Within PBE0-D3(BJ), the gas-phase reaction Ir(MeCp)(CO)2 + NH3 → Ir(NH2)(CO)2 + MeCpH (remark: not checked against measurements; the saddle lies below the separated products; the barrier from the reactants' complex may be much higher) is found to have a single-step enthalpy barrier at 298 K from separated reactants of 104.4 kJ/mol and an entropy change from separated reactants to the transition state of one step (298 K, 1 bar) of -157 J/(mol K).

Within r²SCAN-D4//PBE0-D3(BJ), the gas-phase reaction AlH3(NMe3) + NH3 → AlH2(NH2)(NMe3) + H2 (remark: not checked against measurements; the barrier from the reactants' complex may be much higher) is found to have a single-step enthalpy barrier at 298 K from separated reactants of 53.6 kJ/mol.